compound & space group & theory & result \\
\hline
NaCuSe & P-6m2 & HSE06 & crystal density 4.399 g/cm³; mean distance to the closest neighbouring atom 2.647 Å; a-axis length 4.113 Å; unit cell dimension c 4.264 Å; mean distance between the sodium site and the 12 closest atoms 3.191 Å \\
SrLaIr2P2 & P-3m1 & r2SCAN & crystal density 8.759 g/cm³; mean distance to the closest neighbouring atom 2.620 Å; a-axis length 4.035 Å; unit cell dimension c 9.048 Å; mean distance between the iridium site and the 3 closest atoms 2.336 Å \\
BeZnHgTe$_{3}$ & Cc & HSE06 & crystal density 6.434 g/cm³; mean distance to the closest neighbouring atom 2.544 Å; a-axis length 7.429 Å; b-axis length 13.02 Å; unit cell dimension c 7.397 Å; conventional-cell β 108.4 degrees \\
RbSnInBr$_{5}$Cl & P1 & PBEsol & crystal density 3.729 g/cm³; mean distance to the closest neighbouring atom 2.733 Å; a-axis length 7.248 Å; b-axis length 7.272 Å; unit cell dimension c 7.306 Å; mean Cl–neighbor distance (2 nearest neighbors) 2.697 Å \\
La$_{2}$CuAuZn$_{4}$Ge$_{2}$ & Amm2 & PBEsol & crystal density 8.303 g/cm³; mean distance to the closest neighbouring atom 2.594 Å; a-axis length 5.967 Å; b-axis length 5.968 Å; unit cell dimension c 10.62 Å; mean Au–neighbor distance (5 nearest neighbors) 2.567 Å \\
CdGa$_{4}$P$_{4}$Se & R3m & r2SCAN & crystal density 4.558 g/cm³; mean distance to the closest neighbouring atom 2.391 Å; a-axis length 3.906 Å; unit cell dimension c 49.15 Å; mean distance between the gallium site and the 4 closest atoms 2.380 Å \\
CoBr3 & C2/m & r2SCAN+rVV10 & crystal density 5.143 g/cm³; mean distance to the closest neighbouring atom 2.389 Å; a-axis length 6.099 Å; b-axis length 10.56 Å; unit cell dimension c 6.285 Å; conventional-cell β 107.6 degrees \\
KAgF$_{2}$ & R$\bar{3}$m & r2SCAN & crystal density 3.647 g/cm³; mean distance to the closest neighbouring atom 2.176 Å; a-axis length 3.745 Å; unit cell dimension c 20.80 Å; mean distance between the potassium site and the 6 closest atoms 2.592 Å \\